Computed values

Crystal & Method & Remark & Result \\
\hline
dimolybdenum nitride (001) grown on hexagonal boron nitride (0001) & r2SCAN+rVV10 & this method failed a lab check: work of separation & work of separation 0.709 J/m² \\
Fm-3m TaC(100) on Pm-3m ScPt3(100) & r2SCAN+rVV10 & - & work of separation 2.96 J/m²; shortest distance across 2.28 Å; contact potential -1.75 eV \\
neodymium gallate (110) grown on niobium pentoxide (100) & r2SCAN+rVV10 & - & work of separation 1.77 J/m²; shortest distance across 2.09 Å; interface dipole -1.79 eV \\
P6/mmm LaCu2(0001) on Fm-3m SrO(100) & r2SCAN+rVV10 & this method failed a lab check: work of separation & work of separation 1.07 J/m² \\
bilayer LuOI & r2SCAN+rVV10 & - & work of separation 0.268 J/m²; shear stiffness 14.2 GPa/nm; gap between the layers' outermost nuclei 3.29 Å \\
hafnium nitride (100) grown on dihafnium silicide (001) & r2SCAN+rVV10 & - & work of separation 3.46 J/m²; shortest distance across 2.22 Å; contact potential -2.13 eV \\
Pnma NaMgF3(001) on Pnma YScO3(100) & r2SCAN+rVV10 & - & work of separation 2.22 J/m²; shortest distance across 1.97 Å; interface dipole -0.604 eV \\
magnesium antimonide (0001) grown on potassium bismuthide (10-10), fit 2 & r2SCAN+rVV10 & - & work of separation 0.522 J/m²; shortest distance across 2.78 Å; interface dipole 1.20 eV \\
P63/mmc MoSe2(0001) on C2/m Al2O3(100) & r2SCAN+rVV10 & - & work of separation 0.398 J/m²; shortest distance across 3.20 Å; interface dipole -0.109 eV \\
copper(100) grown on PrPt2(100) & r2SCAN+rVV10 & - & work of separation 3.07 J/m²; shortest distance across 2.52 Å; contact potential 0.397 eV \\
bismuth oxychloride (001) grown on magnesium germanium phosphide (001), fit 2 & r2SCAN+rVV10 & - & work of separation 0.582 J/m²; shortest distance across 2.50 Å; interface dipole 0.354 eV \\
indium arsenide (111)A grown on zinc metagermanate (0001) & r2SCAN+rVV10 & - & work of separation 0.868 J/m²; shortest distance across 2.40 Å; interface dipole 0.141 eV \\
CaO2H2(0001) grown on barium orthotitanate (010) & r2SCAN+rVV10 & - & work of separation 0.634 J/m²; shortest distance across 1.69 Å; interface dipole -0.382 eV \\
Fm-3m ThN(100) on Fm-3m SrO(100), fit 2 & r2SCAN+rVV10 & this method failed a lab check: work of separation & work of separation 0.629 J/m² \\
molybdenum disilicide (001) grown on hexagonal gallium nitride (10-10) & r2SCAN+rVV10 & this method failed a lab check: work of separation & work of separation 2.80 J/m² \\
magnesium silicide (110) grown on cubic boron nitride (110) & r2SCAN+rVV10 & - & work of separation 0.796 J/m²; shortest distance across 2.14 Å; interface dipole -1.13 eV \\
Pm-3m BaNbO3(100) on I4/mcm CuAl2(110) & r2SCAN+rVV10 & - & work of separation 1.62 J/m²; shortest distance across 1.85 Å; contact potential -1.96 eV \\
dimolybdenum nitride (001) grown on magnesium oxide (100) & r2SCAN+rVV10 & this method failed a lab check: work of separation & work of separation 2.38 J/m² \\
gold(100) grown on yttrium oxyorthogermanate (10-1) & r2SCAN+rVV10 & this method failed a lab check: work of separation & work of separation 0.738 J/m² \\
tungsten diselenide (0001) grown on sodium nitrate (0001) & r2SCAN+rVV10 & - & work of separation 0.176 J/m²; shortest distance across 3.15 Å; interface dipole 0.0173 eV \\
magnesium(0001) grown on Nb5N6(0001) & r2SCAN+rVV10 & - & work of separation 1.91 J/m²; shortest distance across 2.24 Å; contact potential 0.312 eV \\
La(001) on SrF2(111) (fluorite structure) & r2SCAN+rVV10 & this method failed a lab check: a work of adhesion's change between two substrates & work of separation 0.710 J/m²; work of adhesion (at most twice the metal's surface energy) 0.713 J/m²; contact angle 98.7 degrees \\
sodium chloride (100) grown on RbPrSe2(10-11), fit 2 & r2SCAN+rVV10 & - & work of separation 0.200 J/m²; shortest distance across 2.94 Å; interface dipole 0.210 eV \\
calcium iodide (0001) grown on bismuth telluride (0001) & r2SCAN+rVV10 & - & work of separation 0.212 J/m²; shortest distance across 4.20 Å; interface dipole -0.120 eV \\